First-principles data

According to r2SCAN+rVV10, a Ba<sub>2</sub>ZnBi<sub>2</sub>(110)/NaYS<sub>2</sub>(0001) stack has a work of separation (WoS) of 0.740 J/m², a closest atomic contact across the interface of 2.94 Å and an interface dipole barrier of 1.57 eV.
At the r2SCAN+rVV10 level, W(110)/MoC(10−10) shows an interfacial cleavage energy of 6.13 J/m², an adhesion energy W<sub>ad</sub> (capped at twice the metal's surface energy) of 6.13 J/m², an angle of contact of 55.5 deg and an interfacial separation of 1.56 Å.